Computed values

[HSEsol] Zn3BaO4 in Cmc21: theoretical band gap = 3.35 eV
[r²SCAN's bands fitted to HSE06's (with spin-orbit coupling)] NiHg3K2O6 in R-3, temperature: 600, bands: hse06, carriers: electrons, doping: 19: HSE06+SOC band gap of the bands used = 2.75 eV